Calculated properties

## Hf2O8Sr2Zr (C2/m)
EV93 results
average electron effective mass: 1.28 m0

## BaBrCaSb (R-3m)
DFT-PBEsol results
average electron effective mass: 0.64 m0

## AlNaSSe3Zn2 (Cm)
r2SCAN+D4 results
average electron effective mass: 0.19 m0

## CaIn2Te4 (Cccm)
DFT (LDA) results
remark: doubtful
average electron effective mass: 0.27 m0

## KNbTe2 (P-6m2)
TASK results
average electron effective mass: 0.47 m0

## LuScO3 (P21/m)
DFT-r2SCAN results
average electron effective mass: 1.30 m0

## AlGa3N3P (R3m)
WC results
remark: doubtful: the gap is so narrow that the bands may be inverted
average electron effective mass: 0.21 m0

## Zr2SnPtS8 (P3m1)
HLE17 results
average electron effective mass: 0.76 m0

## AsLi4Na2Sb (Pmm2)
TASK results
average electron effective mass: 0.80 m0

## Li2Tl2STeSe2 (P1)
DFT-r2SCAN results
average electron effective mass: 0.21 m0

## CsKMg2Sb2 (P4mm)
DFT-PBEsol results
average electron effective mass: 0.28 m0

## Pb2S2Te3Zn3 (R3m)
DFT-PBEsol results
average electron effective mass: 0.49 m0

## O3PdSr (P6322)
DFT-r2SCAN results
remark: doubtful
average electron effective mass: 2.15 m0

## Cl4ORh4S3 (P3m1)
r2SCAN+rVV10 results
remark: doubtful
average electron effective mass: 1.74 m0

## Cl3FrInTl (Cmmm)
DFT-PBEsol results
average electron effective mass: 0.51 m0

## AsBa2PS6 (R3)
rev-vdW-DF2 results
average electron effective mass: 0.33 m0

## W2S3Te (Imm2)
r2SCAN+rVV10 results
average electron effective mass: 0.41 m0

## Ba3S4Sn (Pmm2)
HSE12s+SOC results
average electron effective mass: 0.39 m0

## Li2RbSb (R-3m)
HSE12 results
average electron effective mass: 0.24 m0

## Lu4O14ScTa2Y (C2/m)
DFT-PBEsol results
average electron effective mass: 1.06 m0

## Ba2CaO5Si (P-42m)
TM results
average electron effective mass: 0.41 m0

## YCuS2 (P2/m)
WC results
average electron effective mass: 0.41 m0

## BaBiCaF (P4/nmm)
DFT-PBEsol results
average electron effective mass: 0.72 m0

## BiClInLaS4 (Cm)
DFT-PBEsol results
average electron effective mass: 0.45 m0